Q: What does DFT (r2SCAN) give for CaRu$_{2}$As$_{2}$ (I4/mmm)?
A: The density of states within about 0.2 eV of the Fermi energy is 0.276 states/eV per atom.

Q: What does hybrid DFT (HSE06) give for a (010)-oriented surface of NbCoGe (Pnma) (7.4 Å film)?
A: The density of states within about 0.2 eV of the Fermi energy is 0.547 states/eV per atom.

Task: estimate the DFT (r2SCAN) result for the (010) surface of CrRh2 (Cmcm) (6.8 Å film).
Answer: density of states within about 0.2 eV of the Fermi energy 1.466 states/eV per atom

Task: estimate the r2SCAN+SOC result for the (100) surface of AuAg2 (Immm) (7.1 Å film) (remark: doubtful).
Answer: density of states within about 0.2 eV of the Fermi energy 0.381 states/eV per atom

Q: What does DFT (r2SCAN) give for the (010) surface of FeIr3Zn2 (Cmmm) (6.3 Å film)?
A: The density of states within about 0.2 eV of the Fermi energy is 0.683 states/eV per atom, the spin polarization near the Fermi level is -11.68 % and the maximum atom-resolved spin moment is 3.419 μ_B.

Task: estimate the rMS-RPBEl result for a (100)-oriented surface of SrZnGa$_{2}$Sn (Imm2) (6.7 Å film) (remark: doubtful).
Answer: density of states within about 0.2 eV of the Fermi energy 0.489 states/eV per atom

Q: What does HISS give for the (001) surface of NiAu2 (C2/m) (20.1 Å film)?
A: The density of states within about 0.2 eV of the Fermi energy is 0.240 states/eV per atom, the spin polarization near the Fermi level is 0.02 % and the maximum atom-resolved spin moment is 0.989 μ_B.

Task: estimate the DFT (r2SCAN) result for an ultrathin sheet of Hf$_{2}$NbTe$_{6}$ (C2/m) (2 layers).
Answer: density of states within about 0.2 eV of the Fermi energy 0.462 states/eV per atom

Task: estimate the HISS result for TaAlB (Cmcm).
Answer: density of states within about 0.2 eV of the Fermi energy 0.242 states/eV per atom

Task: estimate the DFT (PBEsol) result for a (110)-oriented surface of SrZrPt$_{2}$ (P4/mmm) (4.8 Å film).
Answer: density of states within about 0.2 eV of the Fermi energy 0.654 states/eV per atom

Task: estimate the rev-vdW-DF2 result for a (010)-oriented surface of TaRh$_{2}$ (Cmmm) (11.9 Å film).
Answer: density of states within about 0.2 eV of the Fermi energy 0.594 states/eV per atom

Task: estimate the DFT (r2SCAN) result for a (100)-oriented surface of Cu$_{5}$Ge (Cmmm) (7.3 Å film).
Answer: density of states within about 0.2 eV of the Fermi energy 0.315 states/eV per atom

Q: What does mBEEF give for a (10-11)-oriented surface of Nb$_{3}$N$_{2}$ (R-3c) (8.7 Å film)?
A: The density of states within about 0.2 eV of the Fermi energy is 0.418 states/eV per atom.

Task: estimate the DFT (r2SCAN) result for a (101)-oriented surface of RuNi$_{2}$Al$_{3}$ (P4/mmm) (8.4 Å film).
Answer: density of states within about 0.2 eV of the Fermi energy 0.513 states/eV per atom

Task: estimate the DFT (PBEsol) result for AgSn5 (Cmmm) (remark: doubtful: it relaxed to a cell whose proportions differ from the given one's by over 8%).
Answer: density of states within about 0.2 eV of the Fermi energy 0.487 states/eV per atom

Task: estimate the DFT (r2SCAN) result for a (10-10) surface slab of Zr$_{3}$Mn$_{3}$Ge$_{2}$Si (about 11 Å thick (on the ordered crystal's own axes)).
Answer: density of states within about 0.2 eV of the Fermi energy 0.586 states/eV per atom, spin polarization near the Fermi level -9.49 % and maximum atom-resolved spin moment 3.420 μ_B